DFT results

Q: What does LAK on r2SCAN geometries give for an O atom (bonded to 3 In and 1 Ga; 2.92 Å from the defect) at interstitial H (charge -1; as a hydroxyl; nearest metals Zn at 2.4 Å, Zn at 2.5 Å, Zn at 2.6 Å, In at 2.6 Å and Ga at 2.8 Å) in non-crystalline InGaZnO4 (remark: such values missed their lab check; a learned potential made the glass; it may ionize in a larger cell; metals trap two of the electrons, and in HSE06 such forms are almost never as stable as charge +1)?
A: The ¹⁷O C_Q is 1.85 MHz.